hexagonal Ga4SSe3 [P6_3mc, #186], +2.4% biaxial strain parallel to (0001)
functional: SevenNet-0+D3(BJ) (machine-learned potential)
strain energy: 7.964 meV/atom
mean in-plane stress (negative in compression): 2.160 GPa

Li3AgCl4 [R3m], +1% biaxial strain in the (0001) plane
functional: SevenNet-l3i5 (machine-learned potential)
strain energy: 0.485 meV/atom
mean in-plane stress (negative in compression): 0.342 GPa

cubic potassium telluride (K2Te) [Fm-3m, #225], under uniaxial strain of +3% in the [001] direction
functional: r²SCAN-L
strain energy: 2.553 meV/atom
applied uniaxial stress (σ > 0 for tension): 0.593 GPa

tetragonal scheelite BVO [I4_1/a, #88], uniaxially strained by +2% along [001], zero transverse strain
functional: LDA
strain energy: 2.844 meV/atom
applied uniaxial stress (σ > 0 for tension): 3.566 GPa

tetragonal CdHgS4Zn2 [P-42m, #111], +5.4% [110]/[001] shear strain
functional: PBEsol
strain energy: 6.724 meV/atom
σ_shear: 1.822 GPa

ZrRu2Sn [Fm-3m], +1% biaxial strain in the (001) plane
functional: HSE06
strain energy: 4.357 meV/atom
mean in-plane stress (negative in compression): 4.197 GPa

Cu2ZnSnS4 [I-4], +3% uniaxial strain along [001]
functional: WC
strain energy: 2.987 meV/atom
applied uniaxial stress (σ > 0 for tension): 1.641 GPa

monoclinic Ge4MnTi7 [C2/m, #12], +0.8% biaxial strain parallel to (001)
functional: PET-OMAD-S (machine-learned potential)
strain energy: 1.936 meV/atom
mean in-plane stress (negative in compression): 2.538 GPa

β-aluminum titanate [Cmcm, #63], +0.75% biaxial strain parallel to (100)
functional: r2SCAN
strain energy: 1.003 meV/atom
mean in-plane stress (negative in compression): 2.075 GPa

monoclinic Te4TiZr [P2/m, #10], +3.6% [010]/[100] shear strain
functional: rev-vdW-DF2
strain energy: 2.333 meV/atom
σ_shear: 0.732 GPa

orthorhombic Ba2O5W [Pnma, #62], under uniaxial strain of +1% in the [001] direction
functional: PBEsol
strain energy: 0.570 meV/atom
applied uniaxial stress (σ > 0 for tension): 1.222 GPa

orthorhombic CdHg4Se2Te3 [Imm2, #44], -1% biaxial strain parallel to (010)
functional: r2SCAN
strain energy: 1.399 meV/atom
mean in-plane stress (negative in compression): -0.682 GPa

trigonal S3TeW2 [P3m1, #156], under uniaxial strain of -1% in the [11-20] direction
functional: vdW-DF2
strain energy: 1.090 meV/atom
applied uniaxial stress (σ > 0 for tension): -1.561 GPa

monoclinic Bi2O7Te2 [C2/m, #12], uniaxially strained by +2% along [100], zero transverse strain
functional: r2SCAN
strain energy: 2.874 meV/atom
applied uniaxial stress (σ > 0 for tension): 2.675 GPa

BaTiF6 [R-3m], -1.2% uniaxial strain along [11-20]
functional: r2SCAN
strain energy: 0.549 meV/atom
applied uniaxial stress (σ > 0 for tension): -1.038 GPa

Cu2ZnSiSe2Te2 [Fmm2], +2% uniaxial strain along [001]
functional: r2SCAN
strain energy: 1.498 meV/atom
applied uniaxial stress (σ > 0 for tension): 1.028 GPa